DFT (PBEsol) gives an ordered Hg0.5Cd0.5S0.5Te0.5(11-20) slab in P3m1 (6.5-Å-thick slab) a mean nearest-neighbour (NN) spacing of 2.562 Å, a film thickness measured between the outermost atomic centers of 5.044 Å and a minimum nearest-neighbour distance of 2.458 Å.
DFT (PBEsol) predicts that the (10-10) surface of CoAl in R-3m (6.2 Å film) has a mean nearest-neighbour (NN) spacing of 2.405 Å, a film thickness measured between the outermost atomic centers of 5.085 Å and a minimum nearest-neighbour distance of 2.392 Å.
DFT (r2SCAN) gives a HfMoN2(11-20) slab in P-6m2 (5.9-Å-thick slab) a mean nearest-neighbour (NN) spacing of 2.089 Å, a film thickness measured between the outermost atomic centers of 4.560 Å and a minimum nearest-neighbour distance of 2.014 Å.
DFT (PBE) predicts that a baddeleyite-type HfO2(0 0 1) slab (5.3-Å-thick slab) has a mean nearest-neighbour (NN) spacing of 1.984 Å, a film thickness measured between the outermost atomic centers of 4.480 Å and a minimum nearest-neighbour distance of 1.973 Å.